Simulation summary

Task: estimate the r²SCAN+rVV10 result for MoAt3 (space group P6_3/mcm, No. 193).
Answer: number of 4d electrons per molybdenum atom in filled states 5.0, centre of gravity of the occupied Mo 4d states with respect to the top of the valence band -2.02 eV, number of 6p electrons per astatine atom in filled states 5.1 and centre of gravity of the occupied At 6p states with respect to the top of the valence band -2.23 eV

Q: What does DFT-r2SCAN give for YIrH5 (space group Immm)?
A: The number of 4d electrons per yttrium atom in filled states is 1.8, the mean energy of the filled yttrium 4d states measured from the Fermi level is -5.18 eV, the number of 5d electrons per iridium atom in filled states is 8.1, the mean energy of the filled iridium 5d states measured from the Fermi level is -4.04 eV, the number of 1s electrons per hydrogen atom in filled states is 1.2 and the mean energy of the filled hydrogen 1s states measured from the Fermi level is -6.14 eV.

Task: estimate the r²SCAN+rVV10 result for C12H12N6O8 (space group P2_1/c, No. 14).
Answer: number of 2p electrons per nitrogen atom in filled states 3.4 and centre of gravity of the occupied N 2p states with respect to the top of the valence band -6.27 eV

Task: estimate the DFT-r2SCAN result for LiInAs (space group P-3m1, No. 164).
Answer: number of 5s electrons per indium atom in filled states 1.1, centre of gravity of the occupied In 5s states with respect to the top of the valence band -6.08 eV, number of 5p electrons per indium atom in filled states 1.7, number of 4s electrons per arsenic atom in filled states 1.6, centre of gravity of the occupied As 4s states with respect to the top of the valence band -11.17 eV and number of 4p electrons per arsenic atom in filled states 4.2